{"formula": "MgLa2SiO6", "sg": "R-3", "xc": "PBEsol", "K0 [GPa]": 176}
{"formula": "Rb2K2ZnP2", "sg": "R-3m", "case": "+3.6% uniaxial strain along [1-100], other dimensions held", "xc": "r2SCAN", "calculated direct band gap [eV]": 1.261}
{"formula": "germanium carbide (GeC)", "sg": "P3m1", "case": "-1% biaxial strain in the (0001) plane", "xc": "LDA", "near-Fermi-level density of states (DOS, window half-width ≈ 0.2 eV) [states/eV per atom]": 0.188}
{"formula": "beta-indium(II) selenide", "sg": "P6_3/mmc", "xc": "r2SCAN+D3(BJ)", "average volume per atom [Å³/atom]": 29.7}
{"formula": "AlCo3", "sg": "Pm-3m", "xc": "PBEsol+SOC", "net magnetization [Bohr magnetons per atom]": 0.94}
{"formula": "MoTlO4", "sg": "Cmmm", "xc": "HSE06", "remark": "doubtful: it includes the strain energy of another functional's geometry", "formation energy [eV per atom]": -1.34}
{"formula": "Ga7P2As3Sb2", "sg": "Cm", "case": "at 2 GPa", "xc": "WC", "calculated direct band gap [eV]": 0.237}
{"formula": "Hf3Co2NiSi3", "sg": "P3m1", "xc": "MACE-MPA-0 (machine-learned potential)", "second-order elastic constant C44 [GPa]": 41.87, "Poisson's ratio (Voigt–Reuss–Hill average)": 0.367, "polycrystalline longitudinal elastic wave velocity vl [km/s]": 4.708, "polycrystalline shear wave velocity [km/s]": 2.160, "Debye temperature derived from elastic moduli [K]": 285.5}
{"formula": "Bi2InO4F", "sg": "C2/m", "case": "+1.6% biaxial strain in the (001) plane, other dimensions held", "xc": "GLLB-SC", "calculated VBM–CBM gap [eV]": 3.98}
{"formula": "SrAuAs", "sg": "P-6m2", "case": "-1.2% biaxial strain in the (0001) plane", "xc": "LDA", "near-Fermi-level density of states (DOS, window half-width ≈ 0.2 eV) [states/eV per atom]": 0.277, "Fermi-surface average of vF [10⁵ m/s]": 4.068, "ΔE vs. the undeformed cell [meV atom⁻¹]": 4.866, "average in-plane stress (tensile positive) [GPa]": -2.717}
{"formula": "La5SeP4", "sg": "R-3m", "xc": "GAM", "remark": "doubtful: it includes the strain energy of another functional's geometry", "formation energy [eV per atom]": -1.22}
{"formula": "ordered GeSe0.6Te0.4", "sg": "C2/m", "case": "at 1.5 GPa", "xc": "B1WC", "calculated direct band gap [eV]": 0.533}